Calculated properties

- intermetallic Ca2PdGa (P21/m, #11): r2SCAN meta-GGA Ca 3d projected DOS at the Fermi level (states/eV per Ca atom) 0.32, Pd 4d projected DOS at the Fermi level (states/eV per Pd atom) 0.19, Ga 4s projected DOS at the Fermi level (states/eV per Ga atom) 0.027, Ga 4p projected DOS at the Fermi level (states/eV per Ga atom) 0.83
- intermetallic Sc5Co4In (P4/mmm, #123): r2SCAN meta-GGA Sc 3d projected DOS at the Fermi level (states/eV per Sc atom) 0.30, Co 3d projected DOS at the Fermi level (states/eV per Co atom) 0.14, In 5s projected DOS at the Fermi level (states/eV per In atom) 0.016, In 5p projected DOS at the Fermi level (states/eV per In atom) 0.24
- calcium zirconium iron silicide CaZrFe4Si4 (P4/mmm, #123): r2SCAN meta-GGA Ca 3d projected DOS at the Fermi level (states/eV per Ca atom) 0.43, Zr 4d projected DOS at the Fermi level (states/eV per Zr atom) 0.51, Fe 3d projected DOS at the Fermi level (states/eV per Fe atom) 0.55, Si 3p projected DOS at the Fermi level (states/eV per Si atom) 0.22
- Y4Mg5In (C2/m): r2SCAN meta-GGA Y 4d projected DOS at the Fermi level (states/eV per Y atom) 1.11, In 5s projected DOS at the Fermi level (states/eV per In atom) 0.013, In 5p projected DOS at the Fermi level (states/eV per In atom) 0.31
- intermetallic HfRu2Zn (P4/mmm, #123): r2SCAN meta-GGA Hf 5d projected DOS at the Fermi level (states/eV per Hf atom) 0.26, Ru 4d projected DOS at the Fermi level (states/eV per Ru atom) 1.30, Zn 3d projected DOS at the Fermi level (states/eV per Zn atom) 0.040
- copper platinum selenide Cu3Pt3Se8 (R-3m, #166): r2SCAN meta-GGA Cu 3d projected DOS at the Fermi level (states/eV per Cu atom) 0.44, Pt 5d projected DOS at the Fermi level (states/eV per Pt atom) 0.049, Se 4p projected DOS at the Fermi level (states/eV per Se atom) 0.28
- intermetallic Mn3Co4Al (I4/mmm, #139): r2SCAN meta-GGA Mn 3d projected DOS at the Fermi level (states/eV per Mn atom) 0.56, Co 3d projected DOS at the Fermi level (states/eV per Co atom) 0.52, Al 3p projected DOS at the Fermi level (states/eV per Al atom) 0.13
- intermetallic Mg2IrAg2 (I4/mmm, #139): r2SCAN meta-GGA Ir 5d projected DOS at the Fermi level (states/eV per Ir atom) 0.27, Ag 4d projected DOS at the Fermi level (states/eV per Ag atom) 0.028
- FeNi6Pd (P4/mmm): r2SCAN meta-GGA Fe 3d projected DOS at the Fermi level (states/eV per Fe atom) 0.26, Ni 3d projected DOS at the Fermi level (states/eV per Ni atom) 0.82, Pd 4d projected DOS at the Fermi level (states/eV per Pd atom) 0.54
- intermetallic HfFe4In (F-43m, #216): r2SCAN meta-GGA Hf 5d projected DOS at the Fermi level (states/eV per Hf atom) 0.93, Fe 3d projected DOS at the Fermi level (states/eV per Fe atom) 1.09, In 5s projected DOS at the Fermi level (states/eV per In atom) 0.024, In 5p projected DOS at the Fermi level (states/eV per In atom) 0.40
- intermetallic Fe14RuIr (Cmmm, #65): r2SCAN meta-GGA Fe 3d projected DOS at the Fermi level (states/eV per Fe atom) 0.58, Ru 4d projected DOS at the Fermi level (states/eV per Ru atom) 0.93, Ir 5d projected DOS at the Fermi level (states/eV per Ir atom) 0.51
- intermetallic Co2Al (Cmcm, #63): r2SCAN meta-GGA Co 3d projected DOS at the Fermi level (states/eV per Co atom) 0.86, Al 3p projected DOS at the Fermi level (states/eV per Al atom) 0.20
- intermetallic Pd5Zn4In (P4/mmm, #123): r2SCAN meta-GGA Pd 4d projected DOS at the Fermi level (states/eV per Pd atom) 0.23, Zn 3d projected DOS at the Fermi level (states/eV per Zn atom) 0.007, In 5s projected DOS at the Fermi level (states/eV per In atom) 0.081, In 5p projected DOS at the Fermi level (states/eV per In atom) 0.37
- Sr2Pt3Ge (R-3m): r2SCAN meta-GGA Sr 4d projected DOS at the Fermi level (states/eV per Sr atom) 0.41, Pt 5d projected DOS at the Fermi level (states/eV per Pt atom) 0.32, Ge 4s projected DOS at the Fermi level (states/eV per Ge atom) 0.11, Ge 4p projected DOS at the Fermi level (states/eV per Ge atom) 0.46
- strontium iridium germanide SrIrGe2 (Cmcm, #63): r2SCAN meta-GGA Sr 4d projected DOS at the Fermi level (states/eV per Sr atom) 0.30, Ir 5d projected DOS at the Fermi level (states/eV per Ir atom) 0.48, Ge 4s projected DOS at the Fermi level (states/eV per Ge atom) 0.046, Ge 4p projected DOS at the Fermi level (states/eV per Ge atom) 0.31
- intermetallic Y2Pt2Au (P4/mbm, #127): r2SCAN meta-GGA Y 4d projected DOS at the Fermi level (states/eV per Y atom) 0.74, Pt 5d projected DOS at the Fermi level (states/eV per Pt atom) 0.14, Au 5d projected DOS at the Fermi level (states/eV per Au atom) 0.061